Calculations on FeCoNi2 (R-3m) ((0001)-plane biaxial strain: -1%) with GGA-PBEsol yield a DOS near E_F (about ±0.2 eV) of 1.004 states/eV per atom, a Fermi velocity averaged over the Fermi surface of 3.200 10⁵ m/s, a spin polarisation near the Fermi level of -62.36 %, a maximum atom-resolved spin moment of 2.386 μB, an E_strained − E_unstrained of 3.740 meV per atom and an avg. in-plane stress (+ = tension) of -5.040 GPa.
Calculations on PdNiSi2 (P21/m) (under biaxial strain of +1% in the (001) plane, other dimensions fixed) with GGA-PBEsol yield a DOS near E_F (about ±0.2 eV) of 0.325 states/eV per atom, an E_strained − E_unstrained of 3.110 meV per atom and an avg. in-plane stress (+ = tension) of 3.791 GPa.
With DFT-LDA, we obtain for Hf2VCN2 (Immm) (remark: doubtful) a DOS near E_F (about ±0.2 eV) of 0.454 states/eV per atom.
With GGA-PBEsol, we obtain for BaSi2 (P6/mmm) (at a pressure of 0.5 GPa) a DOS near E_F (about ±0.2 eV) of 0.572 states/eV per atom.
Calculations on InSb (R-3m) (with the lattice vectors of AlSb) with DFT-LDA yield a DOS near E_F (about ±0.2 eV) of 0.490 states/eV per atom and a Fermi velocity averaged over the Fermi surface of 14.01 10⁵ m/s.
With GGA-PBEsol, we obtain for ordered Sn0.5Si1.5GeC (Amm2) a DOS near E_F (about ±0.2 eV) of 0.218 states/eV per atom.
With GGA-PBE, we obtain for TaC (P63/mmc) (started as wurtzite) a DOS near E_F (about ±0.2 eV) of 0.421 states/eV per atom, a Fermi velocity averaged over the Fermi surface of 6.424 10⁵ m/s and an energy difference ΔE with respect to the P-62m phase of -327.6 meV per atom.
With GGA-PBEsol, we obtain for PdSi (P213) a DOS near E_F (about ±0.2 eV) of 0.322 states/eV per atom.
Calculations on Hf4CN3 (I4/mmm) (at a pressure of 16 GPa) with GGA-PBEsol yield a DOS near E_F (about ±0.2 eV) of 0.246 states/eV per atom.
Calculations on CrCuSeTe (P3m1) with GGA-PBE yield a DOS near E_F (about ±0.2 eV) of 0.231 states/eV per atom, a Fermi velocity averaged over the Fermi surface of 3.274 10⁵ m/s, a spin polarisation near the Fermi level of 66.75 % and a maximum atom-resolved spin moment of 2.897 μB.
Calculations on ZrTaPtZn (P4mm) with GGA-PBEsol yield a DOS near E_F (about ±0.2 eV) of 0.917 states/eV per atom and a Fermi velocity averaged over the Fermi surface of 3.800 10⁵ m/s.
Calculations on CSi7 (R3) (-1.5% axial strain along [11-20] at fixed cross-section) with GFN1-xTB (tight binding) yield a DOS near E_F (about ±0.2 eV) of 0.154 states/eV per atom, an E_strained − E_unstrained of 2.014 meV per atom and a uniaxial normal stress (compression negative) of -2.408 GPa.